First-principles data

formula, symmetry, theory, electron mass 19° off the [101] direction [m_e]
C22H14BrN3, Cc, r2SCAN+rVV10, 17